Calculations on the initial uptake of HfCl4 after the inhibitor 3-hexyne (100 Pa; a full layer wherever it stays) on Cu(111) (bare) versus β-phase Si₃N₄(0001) terminated by OH at 6.0 per nm² and NH at 6.0 per nm² (P_prec = 10 Pa) with transition-state theory on rev-vdW-DF2//r²SCAN+rVV10 (no better than guessing on published processes) (remark: this method missed its lab check on sticking probabilities; first steps on ideal surfaces, not a film's selectivity; the limits are for a further step that takes 1 s or no time; the slab has a lower form; this approach missed its lab check on selectivity; uptake on Cu(111) is rough; uptake on hydroxylated Si3N4 may be too low) yield a lower limit of log10 of the uptake rate on Cu(111) over that on hydroxylated Si3N4 (150 °C) of -8.8, a lower limit of log10 of the uptake rate on Cu(111) over that on hydroxylated Si3N4 (250 °C) of -5.3, a lower limit of log10 of the uptake rate on Cu(111) over that on hydroxylated Si3N4 (350 °C) of -3.3, a upper limit of log10 of the uptake rate on Cu(111) over that on hydroxylated Si3N4 (150 °C) of 9.2, a upper limit of log10 of the uptake rate on Cu(111) over that on hydroxylated Si3N4 (250 °C) of 5.9 and a upper limit of log10 of the uptake rate on Cu(111) over that on hydroxylated Si3N4 (350 °C) of 7.7.